Compound & System & Theory & Remark & Number of cleaved back bonds in the supercell \\
\hline
hydroxylated monoclinic ZrO2(001), with 7.5 bridging OH per nm², after replacing 5.6 OH per nm² by F & 1.07 nm² cell & r²SCAN+rVV10 & - & 0 \\
initially unpassivated iridium (100) surface with bromine adsorbed to an areal density of 6.8 atoms/nm² & 1.18 nm² cell & r²SCAN+rVV10 & - & 0 \\
OH-bearing a-SiO₂ + 0.7 HCl(ads)/nm² in a rearranged geometry & 1.45 nm² cell & r²SCAN+rVV10 & a rebuilt layer, which a real surface needn't reach; one patch of a glass that a learned potential made & 2 \\
originally bare GaN(101̄0) in which 1.0 N per nm² were replaced by 3 Br apiece & 0.99 nm² cell & r²SCAN+rVV10 & - & 0 \\
HF/β-Si₃N₄(0001) (adsorbed amount 4.0 nm⁻², surface groups before adsorption: 6.0 F/nm² and 6.0 NH/nm²) & 1.50 nm² cell & r²SCAN+rVV10 & a rebuilt layer, which a real surface needn't reach & 5 \\
W(110) with 7.1 × 10¹⁴ F atoms/cm² adsorbed onto its 0.5 ML (2×1) phase of threefold-hollow O & 1.13 nm² cell & r²SCAN+rVV10 & a rebuilt layer, which a real surface needn't reach & 2 \\